Computed values

H2O adsorbed on Ir(111) precovered with 7.8 CO per nm², 1.03 nm² cell by optB88-vdW//rev-vdW-DF2 (remark: the same calculation in rev-vdW-DF2 missed its lab check on clean surfaces; it binds differently on the clean surface) => change in adsorption energy from the clean surface (positive if weaker) 0.20 eV